Simulation summary

When Ta<sub>3</sub>MoN<sub>2</sub> (P-3m1, No. 164) (ordered P-3m1 structure with 25% unlike-atom pairs) is calculated with GAM, the density of states within about 0.4 eV of the Fermi level is 0.550 states/eV per atom.
We ran vdW-DF-cx on LaIr<sub>2</sub>In<sub>9</sub> (P6/mmm, No. 191) and found that its density of states within about 0.4 eV of the Fermi level is 0.462 states/eV per atom.
We ran AM05 on ordered ScHf<sub>0.5</sub>Zr<sub>1.5</sub>Zn<sub>3</sub> (I4mm, No. 107) and found that its density of states within about 0.4 eV of the Fermi level is 0.741 states/eV per atom.
We ran DFT (LDA) on TiMoCo<sub>8</sub>Al<sub>2</sub> (P3m1, No. 156) and found that its density of states within about 0.4 eV of the Fermi level is 1.332 states/eV per atom, its spin polarisation near the Fermi level is -4.49 % and its largest spin moment on one atom is 0.501 μB.
When ordered HfSe<sub>1.75</sub>Te<sub>0.25</sub> (P3m1, No. 156) (-3% biaxial strain parallel to (0001)) is calculated with DFT (LDA), the density of states within about 0.4 eV of the Fermi level is 0.178 states/eV per atom.
When ordered ScTe<sub>0.75</sub>Se<sub>0.25</sub> (Fm-3m, No. 225) is calculated with DFT-PBEsol, the density of states within about 0.4 eV of the Fermi level is 0.727 states/eV per atom.
When Sc<sub>2</sub>Mo<sub>2</sub>BC<sub>2</sub> (P1, No. 1) is calculated with DFT-HSE06, the density of states within about 0.4 eV of the Fermi level is 0.350 states/eV per atom.
We ran DFT-r2SCAN on CoMoSe4 (P2/c) and found that its density of states within about 0.4 eV of the Fermi level is 0.535 states/eV per atom.
When TiPt<sub>3</sub>Se<sub>6</sub>Te<sub>2</sub> (P3m1, No. 156) (using the HfPt<sub>3</sub>Se<sub>6</sub>Te<sub>2</sub> cell parameters) is calculated with rev-vdW-DF2, the density of states within about 0.4 eV of the Fermi level is 0.450 states/eV per atom, the spin polarisation near the Fermi level is 7.99 % and the largest spin moment on one atom is 0.147 μB.
We ran mBEEF on ordered Hf<sub>0.5</sub>Zr<sub>0.5</sub>Sb<sub>0.5</sub>As<sub>0.5</sub> (P-3m1, No. 164) and found that its density of states within about 0.4 eV of the Fermi level is 0.273 states/eV per atom and its energy relative to the P-6m2 order is 1.183 meV/atom.
When C20H20F6O4PS12 (P-1) (-1.5% uniaxial strain along [010]) is calculated with HSE06+D3(BJ), the density of states within about 0.4 eV of the Fermi level is 0.059 states/eV per atom.
When NbRu<sub>5</sub>CuAl<sub>5</sub> (I-4m2, No. 119) is calculated with DFT-PBEsol, the density of states within about 0.4 eV of the Fermi level is 0.391 states/eV per atom, the shear modulus (Hill average) is 106.8 GPa, the Young's modulus (Hill average) is 274.1 GPa, the elastic constant C11 is 365.1 GPa, the elastic constant C12 is 121.7 GPa and the elastic constant C13 is 147.8 GPa.
When CaCoIn (Pnma, No. 62) (using the CaRhIn cell parameters) is calculated with DFT-r2SCAN, the density of states within about 0.4 eV of the Fermi level is 0.575 states/eV per atom, the spin polarisation near the Fermi level is -18.17 %, the shear modulus (Hill average) is 25.30 GPa, the Young's modulus (Hill average) is 66.11 GPa, the largest spin moment on one atom is 1.840 μB and the Poisson's ratio (Hill average) is 0.307.
When CoZr<sub>4</sub>N<sub>5</sub> (I4/m, No. 87) (AFM stacking of FM (101) layers) is calculated with DFT-PBEsol, the density of states within about 0.4 eV of the Fermi level is 0.336 states/eV per atom, the largest spin moment on one atom is 1.971 μB and the energy relative to the ferromagnetic start is -64.80 meV per Co atom.
We ran v2-sregTM on ordered Hf<sub>0.25</sub>Zr<sub>0.25</sub>Ti<sub>0.5</sub>NiSi (Cm, No. 8) (uniaxial strain ε = +0.8% along [100]) and found that its density of states within about 0.4 eV of the Fermi level is 0.644 states/eV per atom.
We ran v2-sregTM on V<sub>2</sub>Sn<sub>3</sub>S<sub>3</sub>Se<sub>7</sub> (P3m1, No. 156) and found that its density of states within about 0.4 eV of the Fermi level is 0.460 states/eV per atom, its spin polarisation near the Fermi level is 67.81 % and its largest spin moment on one atom is 1.423 μB.
When MnFePtCo (Imm2) (-2.4% uniaxial strain along [100]) is calculated with DFT-r2SCAN, the density of states within about 0.4 eV of the Fermi level is 0.927 states/eV per atom and the largest spin moment on one atom is 3.368 μB.
When TiPt<sub>4</sub>S<sub>4</sub>Se<sub>6</sub> (P3m1, No. 156) ([1-100], [0001] shear strain component = +6.75%) is calculated with SCAN+rVV10, the density of states within about 0.4 eV of the Fermi level is 0.180 states/eV per atom.
We ran DFT-HSE06 on Co<sub>2</sub>Cu<sub>2</sub>Ni (P-1, No. 2) (ordered P-1 structure with 50% unlike-atom pairs) and found that its density of states within about 0.4 eV of the Fermi level is 0.230 states/eV per atom, its spin polarisation near the Fermi level is -14.20 % and its largest spin moment on one atom is 2.147 μB.
We ran DFT-r2SCAN on V<sub>2</sub>PdHgS<sub>4</sub> (P312, No. 149) and found that its density of states within about 0.4 eV of the Fermi level is 0.428 states/eV per atom.
We ran DFT-r2SCAN on Sr3Cu2Zn2As4 (P-3m1) (+2.4% biaxial strain in the (0001) plane, other dimensions held) and found that its density of states within about 0.4 eV of the Fermi level is 0.031 states/eV per atom, its energy relative to the unstrained cell is 12.69 meV/atom and its mean in-plane stress, positive in tension is 3.641 GPa.
We ran r2SCAN+rVV10 on NiPdAuZn<sub>3</sub> (I4/mmm, No. 139) and found that its density of states within about 0.4 eV of the Fermi level is 0.307 states/eV per atom.
When SrCoInO<sub>6</sub> (P-31c, No. 163) is calculated with DFT-PBEsol (remark: doubtful: two programs disagree under PBEsol), the density of states within about 0.4 eV of the Fermi level is 0.652 states/eV per atom, the spin polarisation near the Fermi level is -93.73 % and the largest spin moment on one atom is 1.304 μB.
We ran DFT-r2SCAN on Cu<sub>2</sub>Ni<sub>2</sub>TeO<sub>6</sub> (C2/m, No. 12) and found that its density of states within about 0.4 eV of the Fermi level is 0.197 states/eV per atom, its spin polarisation near the Fermi level is 50.90 % and its largest spin moment on one atom is 1.592 μB.